First-principles data

compound; system; theory; remark; result
unsupported 8-cation-layer (110) slab cleaved from ferroelectric o-HfO2 (Pca21); polar axis along c, 3 NH3 adsorbed on each surface per 36 Å² cell; r2SCAN+rVV10; not checked against measurements; "mean bond length in cation plane 1 from each surface, averaged over both sides 2.117 Å; mean bond length in cation plane 2 from each surface, averaged over both sides 2.133 Å; mean bond length in cation plane 3 from each surface, averaged over both sides 2.126 Å; mean bond length in cation plane 4 from each surface, averaged over both sides 2.130 Å"
unsupported 8-cation-layer (110) slab cleaved from ferroelectric o-ZrO2 (Pca21); polar axis along c, 2 H2O adsorbed on each surface per 37 Å² cell; r2SCAN+rVV10; not checked against measurements; "mean bond length in cation plane 1 from each surface, averaged over both sides 2.107 Å; mean bond length in cation plane 2 from each surface, averaged over both sides 2.134 Å; mean bond length in cation plane 3 from each surface, averaged over both sides 2.146 Å; mean bond length in cation plane 4 from each surface, averaged over both sides 2.145 Å"
a free-standing (001) film of 6 cation layers cut from monoclinic (P21/c) Hf0.5Zr0.5O2; Hf and Zr in alternate planes, 2×1 cell, bare; r2SCAN+rVV10; not checked against measurements; "average bond length d_avg in cation layer 1 counted from the side where the vacuum level is higher 2.046 Å; average bond length d_avg in cation layer 2 counted from the side where the vacuum level is higher 2.131 Å; average bond length d_avg in cation layer 3 counted from the side where the vacuum level is higher 2.135 Å; average bond length d_avg in cation layer 4 counted from the side where the vacuum level is higher 2.130 Å; average bond length d_avg in cation layer 5 counted from the side where the vacuum level is higher 2.123 Å; average bond length d_avg in cation layer 6 counted from the side where the vacuum level is higher 2.060 Å"